Computed values

A neutral vacant nitrogen site (site 1 of 2) in K3CuC4N4 (space group R3c) (24-atom supercell, elemental reference states) was studied in SevenNet-0 (machine-learned potential), where its ΔEf equals 5.42 eV.
Within DFT (r2SCAN), a neutral vacant nitrogen site (5-fold site) in ScZr6N8 (space group Fm-3m) (30-atom supercell, elemental reference states) is found to have a ΔEf of 3.67 eV.